{"formula": "rhombohedral RbTlSe", "sg": "R3m, rhombohedral", "xc": "PET-OMAD-S (machine-learned potential)", "volume [Å³/atom]": 36.1}